PBE run on KTcCuH9 (Amm2, no. 38) finished: V/N = 11.4 Å3/atom
HSE06 run on CsHgBrCl2 (P4/mbm) finished: theoretical band gap = 1.18 eV
r2SCAN+D3 run on changchengite (BiIrS) finished: V/N = 19.4 Å3/atom
r2SCAN run on In4Sn3O12 (P-1, no. 2) finished: bulk elastic modulus = 183 GPa